Compound  Case  Functional  Remark  Result
gaseous SrO  name: strontium monoxide  PBE0-D3(BJ)//ωB97X-D3(BJ)  not checked against measurements  ionization energy without geometry relaxation 6.44 eV; adiabatic IP 6.38 eV; vertical electron affinity (VEA) 0.72 eV; adiabatic electron affinity EA_ad 0.74 eV; E(neutral) − E(anion) at the anion's equilibrium geometry 0.80 eV
gaseous BCl2(dmp)  name: dichloro(3-dimethylaminopropyl)borane  ωB97M-V//ωB97X-D3(BJ)  not checked against measurements  ionization energy without geometry relaxation 9.69 eV; adiabatic IP 8.79 eV
gaseous HfF  name: hafnium monofluoride  ωB97M-V//ωB97X-D3(BJ)  not checked against measurements; spin-contaminated  ionization energy without geometry relaxation 7.24 eV; adiabatic IP 7.15 eV
gaseous BF2(OH2)  name: aquadifluoroboron  PBE0-D3(BJ)//ωB97X-D3(BJ)  not checked against measurements  ionization energy without geometry relaxation 8.20 eV; adiabatic IP 5.81 eV; vertical electron affinity (VEA) 0.03 eV; adiabatic EA (anion relaxes to weakly associated fragments) 1.40 eV; VDE (anion optimizes to a loose complex of fragments) 2.21 eV